DFT results

When an O atom (bonded to 1 In, 1 Ga and 2 Zn; 3.17 Å from the defect) at an O vacancy (charge +2; the missing O was bonded to 2 In, 1 Ga and 1 Zn; nearest metals Zn at 2.2 Å, In at 2.5 Å, In at 2.6 Å, Ga at 3.0 Å and Ga at 3.3 Å) in amorphous InGaZnO4 of low density (5.53 g/cm³) is calculated with HSE06 on r2SCAN geometries (remark: such values missed their lab check; a learned potential made the glass; includes a lasting rearrangement of the glass; the sign means little, as η is near 1), the C_Q(¹⁷O) is 0.96 MHz.